Relaxed structures from a DFT study of Li on Zn's site at the S core of the 30° Shockley partial in ZnS (F-43m)

They can include metastable forms and reference structures, such as a clean host or a free molecule. Learned potentials proposed many of the starting structures, and made any amorphous part.

The defect in the dipole's cell (LiS288Zn287, charge +1), relaxed in r2SCAN:
576
Lattice="20.4859 -18.6917 0.9476 19.2474 18.6917 -1.1336 0 0 15.2456" pbc="T T T"
Zn 12.669 9.676 -0.458
Zn 25.899 9.762 -0.516
S 12.694 12.035 -0.456
S 25.897 12.075 -0.478
S 21.549 5.829 -0.356
Zn 17.109 6.581 -0.36
Zn 23.726 6.634 -0.414
S 17.104 8.924 -0.394
S 23.712 8.956 -0.433
Zn 19.303 9.707 -0.387
S 19.321 12.043 -0.368
Zn 14.913 12.793 -0.381
Zn 21.522 12.84 -0.395
Zn 21.601 3.501 -0.27
S 21.566 15.173 -0.33
Zn 17.184 15.929 -0.29
S 24.028 -0.401 -0.061
Zn 19.576 0.38 -0.069
Zn 26.154 0.444 -0.094
S 17.407 -0.397 -0.035
Li 13.041 0.405 0.022
S 22.012 -3.503 0.113
Zn 17.543 -2.719 0.127
Zn 24.202 -2.739 0.127
S 15.368 -3.505 0.221
S 28.755 -3.443 0.227
Zn 15.438 -5.818 0.283
Zn 28.741 -5.83 0.312
S 13.249 -6.612 0.42
Zn 11.021 -2.637 0.393
S 11.079 -9.7 0.489
Zn 30.994 -2.779 0.548
Zn 8.852 -5.838 0.563
S 35.447 -3.55 0.636
S 8.847 -3.538 0.631
Zn 4.526 -2.712 0.75
S 31.182 -0.401 0.817
S 37.779 -0.42 0.774
Zn 9.139 0.337 0.769
Zn 35.611 0.376 0.815
S 4.619 -0.377 0.873
Zn 2.444 0.406 0.929
S 35.749 2.705 0.995
Zn 4.831 3.52 1.08
Zn 31.47 3.607 1.124
S 9.309 2.69 1.163
S 31.445 5.903 1.195
Zn 7.118 6.606 1.218
Zn 29.258 0.631 1.326
S 29.255 2.876 1.357
Zn 11.572 3.392 1.388
S 11.551 5.779 1.407
Zn 27.017 6.692 1.366
S 27.012 8.997 1.38
Zn 24.815 12.869 1.439
S 24.85 5.859 1.488
Zn 13.763 6.543 1.487
Zn 20.422 6.6 1.547
S 13.777 8.904 1.455
S 20.412 8.934 1.518
Zn 15.984 9.677 1.508
Zn 22.604 9.734 1.478
S 16.013 12.026 1.524
S 22.617 12.063 1.504
Zn 18.222 12.811 1.541
S 16.09 2.692 1.595
S 22.73 2.717 1.644
Zn 18.273 3.471 1.635
Zn 24.879 3.544 1.565
S 18.233 5.811 1.553
S 18.274 15.151 1.607
Zn 20.486 15.955 1.586
S 20.725 -0.403 1.841
S 27.33 -0.382 1.838
Zn 22.887 0.393 1.823
Zn 16.24 0.353 1.87
S 23.089 -15.95 2.025
S 18.68 -3.509 2.032
S 25.363 -3.487 2.048
Zn 20.863 -2.732 2.002
S 14.113 -0.449 1.993
Zn 18.71 -15.182 2.07
S 18.767 -12.852 2.141
S 25.376 -12.829 2.11
Zn 20.973 -12.058 2.109
S 20.992 -9.723 2.133
Zn 23.195 -8.945 2.131
S 23.192 -6.603 2.102
Zn 18.744 -5.835 2.112
Zn 25.394 -5.841 2.133
Zn 27.57 -2.751 2.095
Zn 14.408 -12.028 2.23
S 27.622 -9.728 2.182
Zn 16.587 -8.938 2.188
S 16.553 -6.619 2.179
S 29.852 -6.609 2.235
Zn 14.257 -2.717 2.15
S 14.386 -9.716 2.279
Zn 29.84 -8.981 2.279
Zn 12.131 -5.793 2.326
S 12.063 -3.486 2.332
Zn 9.968 -8.924 2.407
Zn 32.078 -5.888 2.394
S 9.947 -6.618 2.459
S 32.116 -3.523 2.456
Zn 34.356 -2.778 2.544
S 5.602 -3.499 2.644
Zn 7.816 -2.71 2.557
S 7.951 -0.38 2.673
S 34.486 -0.429 2.708
Zn 32.357 0.426 2.745
Zn 38.897 0.385 2.684
S 1.343 -0.398 2.827
Zn 5.778 0.411 2.762
Zn 34.698 3.52 2.908
S 5.934 2.747 2.984
S 32.483 2.735 3.011
Zn 8.18 3.493 3.031
S 8.212 5.843 3.137
Zn 30.348 6.685 3.116
Zn 28.116 3.643 3.274
S 28.141 5.93 3.259
Zn 10.446 6.559 3.292
S 10.454 8.926 3.255
Zn 25.899 9.765 3.295
S 25.899 12.08 3.338
S 12.723 2.645 3.375
S 14.895 5.784 3.408
Zn 17.095 6.565 3.448
Zn 23.726 6.635 3.396
S 17.097 8.91 3.417
S 23.712 8.957 3.379
Zn 12.671 9.676 3.353
Zn 19.296 9.7 3.423
S 12.694 12.034 3.357
S 19.319 12.039 3.443
Zn 14.914 12.792 3.429
Zn 21.52 12.839 3.416
S 26.007 2.748 3.474
Zn 14.924 3.429 3.472
Zn 21.6 3.502 3.539
S 21.548 5.83 3.455
S 21.57 15.173 3.482
Zn 17.185 15.929 3.517
S 19.427 2.707 3.555
S 24.028 -0.402 3.741
Zn 19.605 0.38 3.735
Zn 26.154 0.443 3.712
S 17.445 -0.411 3.768
Zn 12.958 0.312 3.817
Zn 22.001 -15.173 3.936
S 22.011 -3.505 3.913
Zn 17.554 -2.733 3.933
Zn 24.202 -2.74 3.933
S 19.788 -15.972 3.966
S 22.066 -12.836 4.009
Zn 24.279 -12.056 4.016
S 24.305 -9.712 4.038
Zn 19.886 -8.948 4.038
S 19.868 -6.617 4.013
S 26.528 -6.59 4.049
Zn 22.062 -5.841 3.999
S 15.384 -3.54 4.041
S 28.754 -3.443 4.038
S 15.479 -12.852 4.118
Zn 17.685 -12.061 4.052
S 17.688 -9.736 4.082
Zn 26.518 -8.949 4.081
Zn 15.445 -5.85 4.095
Zn 28.739 -5.83 4.123
Zn 13.28 -8.927 4.189
S 13.244 -6.614 4.214
S 11.077 -9.702 4.299
Zn 11.035 -2.703 4.299
Zn 8.854 -5.839 4.379
S 35.448 -3.551 4.446
Zn 30.993 -2.78 4.359
S 8.851 -3.53 4.461
Zn 4.529 -2.709 4.562
S 31.181 -0.401 4.628
S 37.781 -0.42 4.576
Zn 9.041 0.402 4.607
Zn 35.612 0.377 4.622
S 4.652 -0.373 4.67
Zn 2.466 0.403 4.73
S 11.085 -0.498 4.823
S 35.749 2.706 4.803
Zn 4.83 3.518 4.89
Zn 31.469 3.601 4.933
S 9.269 2.726 4.966
S 31.445 5.896 5.004
Zn 7.109 6.616 5.036
Zn 29.256 0.628 5.136
S 29.254 2.873 5.167
Zn 11.536 3.365 5.215
S 11.55 5.747 5.218
Zn 27.018 6.69 5.176
S 27.011 8.995 5.191
S 24.85 5.859 5.298
Zn 13.759 6.531 5.299
S 13.773 8.891 5.267
S 20.408 8.932 5.329
Zn 15.981 9.67 5.319
Zn 22.6 9.732 5.289
S 16.009 12.018 5.335
S 22.612 12.062 5.317
Zn 24.808 12.866 5.252
S 16.099 2.685 5.414
Zn 18.286 3.474 5.446
Zn 24.883 3.544 5.374
S 18.229 5.81 5.364
Zn 20.42 6.599 5.357
Zn 18.217 12.807 5.351
S 18.268 15.148 5.416
Zn 20.478 15.954 5.393
S 22.734 2.718 5.452
S 20.749 -0.405 5.647
S 27.326 -0.383 5.647
Zn 22.906 0.395 5.632
Zn 16.351 0.358 5.672
S 23.092 -15.952 5.838
S 18.702 -3.52 5.833
Zn 20.881 -2.735 5.809
S 14.209 -0.443 5.791
Zn 18.711 -15.182 5.877
S 18.765 -12.852 5.95
S 25.373 -12.831 5.923
Zn 20.971 -12.058 5.916
S 20.989 -9.723 5.942
Zn 23.193 -8.945 5.94
S 23.189 -6.602 5.911
Zn 18.755 -5.846 5.919
Zn 25.391 -5.841 5.943
S 25.361 -3.487 5.857
Zn 27.568 -2.751 5.905
Zn 14.411 -12.047 6.032
S 27.618 -9.721 5.998
Zn 16.593 -8.958 5.995
S 16.569 -6.641 5.984
S 29.85 -6.607 6.047
Zn 14.299 -2.75 5.957
S 14.393 -9.737 6.07
Zn 29.836 -8.976 6.092
Zn 9.969 -8.936 6.219
Zn 12.164 -5.869 6.156
Zn 32.077 -5.887 6.204
S 12.126 -3.563 6.21
S 9.955 -6.626 6.273
S 32.115 -3.523 6.267
Zn 34.356 -2.778 6.353
Zn 7.802 -2.709 6.377
S 5.595 -3.5 6.464
S 7.905 -0.376 6.545
S 34.486 -0.428 6.516
Zn 38.891 0.386 6.486
S 1.337 -0.398 6.619
Zn 5.729 0.412 6.605
Zn 32.357 0.424 6.556
Zn 34.698 3.517 6.718
S 5.919 2.747 6.806
S 32.483 2.733 6.822
Zn 8.159 3.498 6.861
Zn 30.347 6.671 6.927
S 8.206 5.841 6.955
Zn 28.117 3.638 7.085
S 28.139 5.925 7.07
Zn 10.442 6.551 7.098
S 10.453 8.918 7.062
Zn 25.897 9.757 7.106
S 25.893 12.072 7.149
S 12.709 2.601 7.207
S 14.888 5.767 7.222
Zn 23.727 6.634 7.207
S 17.09 8.902 7.229
S 23.71 8.956 7.189
Zn 12.668 9.672 7.162
Zn 19.291 9.695 7.235
S 12.692 12.03 7.166
Zn 14.911 12.79 7.239
Zn 21.511 12.834 7.228
S 26.007 2.747 7.285
Zn 14.932 3.418 7.293
Zn 21.612 3.506 7.349
S 21.549 5.832 7.265
Zn 17.091 6.558 7.262
S 19.311 12.033 7.255
S 21.55 15.168 7.293
Zn 17.18 15.929 7.326
S 19.441 2.709 7.364
Zn 19.655 0.386 7.546
Zn 26.158 0.442 7.526
S 17.503 -0.42 7.572
S 24.032 -0.401 7.557
Zn 21.996 -15.171 7.745
S 22.015 -3.504 7.728
Zn 17.605 -2.745 7.742
Zn 24.206 -2.739 7.746
Zn 13.121 0.346 7.673
S 19.784 -15.971 7.777
S 22.061 -12.834 7.819
Zn 24.273 -12.053 7.826
S 24.301 -9.709 7.85
S 19.869 -6.618 7.828
Zn 22.064 -5.841 7.812
S 15.44 -3.561 7.833
S 28.752 -3.441 7.849
S 15.478 -12.855 7.93
Zn 17.684 -12.065 7.864
S 17.687 -9.74 7.898
Zn 19.885 -8.949 7.85
Zn 26.513 -8.945 7.896
S 26.524 -6.587 7.862
Zn 15.472 -5.877 7.902
Zn 28.736 -5.826 7.934
Zn 13.298 -8.994 7.995
S 13.29 -6.691 8.015
S 11.079 -9.716 8.109
Zn 8.85 -5.868 8.191
Zn 11.051 -2.901 8.159
Zn 30.993 -2.779 8.17
S 35.444 -3.553 8.256
S 8.834 -3.547 8.279
Zn 4.503 -2.714 8.375
S 31.183 -0.401 8.44
S 37.776 -0.42 8.382
Zn 35.608 0.378 8.432
S 4.588 -0.378 8.483
Zn 2.415 0.409 8.538
Zn 8.86 0.416 8.507
S 35.746 2.707 8.616
Zn 4.814 3.528 8.709
Zn 31.469 3.598 8.746
S 9.277 2.704 8.782
S 31.445 5.892 8.818
S 10.978 -0.577 8.888
Zn 7.104 6.614 8.858
Zn 29.258 0.627 8.95
S 29.254 2.872 8.979
S 11.547 5.747 9.023
Zn 27.017 6.684 8.988
S 27.009 8.989 9.002
Zn 11.56 3.376 9.069
S 24.85 5.858 9.11
Zn 13.76 6.533 9.116
S 13.77 8.89 9.076
S 20.407 8.932 9.14
Zn 15.979 9.669 9.131
Zn 22.599 9.728 9.101
S 16.005 12.018 9.146
S 22.605 12.055 9.128
Zn 24.8 12.851 9.067
S 16.118 2.691 9.223
Zn 24.885 3.544 9.187
S 18.233 5.814 9.175
Zn 20.425 6.601 9.169
Zn 18.213 12.806 9.164
S 18.259 15.146 9.228
Zn 20.466 15.954 9.207
S 22.737 2.719 9.265
Zn 18.306 3.482 9.256
S 14.289 -0.468 9.518
S 20.756 -0.402 9.473
S 27.327 -0.383 9.463
Zn 16.426 0.376 9.463
Zn 22.913 0.397 9.45
Zn 20.891 -2.732 9.627
S 23.078 -15.949 9.651
Zn 18.707 -15.18 9.689
S 25.366 -12.825 9.735
Zn 20.968 -12.056 9.729
S 23.187 -6.6 9.726
Zn 18.761 -5.846 9.738
S 18.713 -3.518 9.659
S 25.36 -3.485 9.673
Zn 14.365 -2.792 9.746
Zn 27.568 -2.751 9.719
S 18.762 -12.85 9.764
S 20.987 -9.721 9.757
S 27.617 -9.723 9.81
Zn 16.594 -8.96 9.813
Zn 23.191 -8.942 9.753
S 16.574 -6.64 9.809
Zn 25.39 -5.84 9.758
Zn 14.414 -12.056 9.852
S 14.397 -9.748 9.9
Zn 29.834 -8.975 9.898
S 29.849 -6.606 9.856
Zn 12.192 -5.996 9.945
Zn 9.967 -8.953 10.031
Zn 32.077 -5.887 10.014
S 12.228 -3.699 9.953
S 9.958 -6.643 10.081
S 32.115 -3.523 10.078
Zn 34.356 -2.778 10.165
Zn 7.756 -2.734 10.201
S 5.563 -3.516 10.272
S 34.489 -0.428 10.329
Zn 38.871 0.387 10.299
S 1.312 -0.398 10.434
S 7.756 -0.401 10.365
Zn 5.617 0.435 10.423
Zn 32.358 0.424 10.369
Zn 34.698 3.518 10.535
S 32.483 2.734 10.636
S 5.911 2.754 10.618
Zn 8.17 3.477 10.696
Zn 30.348 6.672 10.74
S 8.208 5.825 10.766
Zn 28.117 3.639 10.899
S 28.14 5.925 10.883
Zn 10.438 6.563 10.906
S 10.45 8.927 10.867
Zn 25.902 9.763 10.919
S 11.063 -0.585 11.03
S 12.765 2.648 11.001
S 14.902 5.795 11.032
Zn 23.731 6.637 11.019
S 17.096 8.914 11.041
S 23.715 8.958 11
Zn 12.668 9.675 10.974
Zn 19.296 9.7 11.048
S 12.692 12.033 10.977
S 25.904 12.079 10.957
Zn 21.51 12.833 11.041
S 26.006 2.747 11.099
Zn 14.969 3.452 11.114
S 21.552 5.834 11.076
Zn 17.104 6.572 11.077
S 19.311 12.036 11.066
Zn 14.911 12.792 11.051
S 21.542 15.166 11.105
Zn 17.18 15.93 11.142
S 19.442 2.714 11.179
Zn 21.613 3.507 11.162
Zn 26.157 0.442 11.342
S 17.485 -0.408 11.396
S 24.03 -0.4 11.377
Zn 13.211 0.364 11.398
Zn 19.64 0.389 11.367
S 22.014 -3.502 11.549
S 19.776 -15.97 11.589
Zn 21.986 -15.166 11.56
S 22.058 -12.831 11.631
Zn 24.271 -12.05 11.642
S 19.868 -6.615 11.649
Zn 22.063 -5.839 11.628
Zn 17.599 -2.733 11.561
Zn 24.205 -2.738 11.563
Zn 17.683 -12.061 11.68
S 17.686 -9.735 11.718
S 24.301 -9.707 11.662
Zn 19.884 -8.946 11.667
Zn 26.515 -8.946 11.71
S 26.526 -6.588 11.674
Zn 15.468 -5.861 11.72
Zn 28.738 -5.828 11.746
S 15.436 -3.546 11.664
S 28.753 -3.442 11.661
S 15.478 -12.854 11.752
Zn 13.299 -8.989 11.825
Zn 11.085 -2.887 11.801
S 11.081 -9.716 11.924
S 13.29 -6.686 11.856
Zn 8.861 -5.847 12.003
Zn 30.994 -2.779 11.982
S 35.444 -3.551 12.068
S 8.863 -3.524 12.065
Zn 4.493 -2.718 12.194
S 37.777 -0.419 12.203
Zn 8.952 0.383 12.238
Zn 35.609 0.377 12.248
S 4.539 -0.384 12.303
S 31.184 -0.401 12.253
Zn 2.381 0.415 12.358
S 35.746 2.706 12.431
Zn 4.811 3.531 12.527
S 9.337 2.665 12.575
Zn 31.47 3.603 12.56
S 31.446 5.898 12.632
Zn 7.111 6.607 12.672
Zn 29.259 0.629 12.763
S 29.255 2.874 12.792
S 11.549 5.783 12.816
Zn 27.018 6.69 12.8
S 27.013 8.995 12.813
Zn 11.613 3.408 12.888
S 24.851 5.859 12.922
Zn 13.764 6.547 12.93
S 13.775 8.905 12.887
Zn 15.983 9.678 12.944
Zn 22.604 9.732 12.912
S 22.612 12.059 12.936
Zn 24.808 12.862 12.875
S 16.115 2.702 13.038
Zn 24.882 3.544 13
S 18.239 5.818 12.987
Zn 20.428 6.603 12.981
S 20.412 8.935 12.951
S 16.009 12.025 12.958
Zn 18.217 12.81 12.977
S 18.264 15.15 13.042
Zn 20.473 15.955 13.025
S 22.733 2.719 13.079
Zn 18.295 3.481 13.072
S 14.156 -0.41 13.318
S 20.735 -0.4 13.295
S 27.329 -0.382 13.275
Zn 16.295 0.36 13.263
Zn 22.896 0.396 13.266
Zn 20.877 -2.73 13.445
S 23.072 -15.945 13.461
Zn 18.706 -15.179 13.504
S 25.368 -12.822 13.546
Zn 20.969 -12.056 13.544
S 23.19 -6.6 13.539
S 18.695 -3.508 13.484
S 25.362 -3.486 13.486
Zn 27.569 -2.751 13.531
Zn 14.286 -2.697 13.536
S 18.764 -12.85 13.578
S 20.989 -9.721 13.57
S 27.621 -9.728 13.621
Zn 16.59 -8.944 13.631
Zn 23.193 -8.943 13.567
S 16.564 -6.625 13.632
Zn 18.751 -5.835 13.555
Zn 25.392 -5.839 13.569
Zn 14.412 -12.043 13.672
S 14.394 -9.733 13.73
Zn 29.838 -8.979 13.714
S 29.851 -6.609 13.668
Zn 12.169 -5.861 13.745
S 12.14 -3.565 13.722
Zn 9.971 -8.932 13.84
Zn 32.078 -5.888 13.827
S 9.96 -6.624 13.89
S 32.115 -3.523 13.89
Zn 34.357 -2.778 13.978
Zn 7.793 -2.697 14.007
S 5.587 -3.509 14.071
S 7.8 -0.384 14.095
S 34.488 -0.429 14.143
Zn 38.88 0.386 14.122
Zn 5.668 0.42 14.192
Zn 32.359 0.426 14.181
S 1.321 -0.398 14.269
Zn 34.699 3.521 14.348
S 5.926 2.749 14.415
S 32.484 2.736 14.448
Zn 8.199 3.441 14.491
S 8.22 5.807 14.568
Zn 30.348 6.687 14.551
Zn 28.116 3.644 14.71
S 28.142 5.931 14.695
Zn 10.449 6.551 14.723
S 10.454 8.922 14.683
S 12.738 2.73 14.786
S 14.913 5.817 14.841
S 26.007 2.749 14.911
Zn 14.912 3.46 14.907
S 10.961 -0.494 15.038
S 19.429 2.709 14.993
S 19.78 -15.971 15.402
Zn 21.991 -15.168 15.376
S 22.062 -12.833 15.444
Zn 22.062 -5.84 15.439
Zn 17.684 -12.059 15.492
Zn 24.275 -12.052 15.455
S 17.688 -9.734 15.528
S 24.305 -9.708 15.473
Zn 19.886 -8.945 15.478
Zn 26.518 -8.946 15.518
S 19.868 -6.614 15.458
S 26.528 -6.588 15.484
S 15.48 -12.851 15.565
Zn 13.282 -8.924 15.635
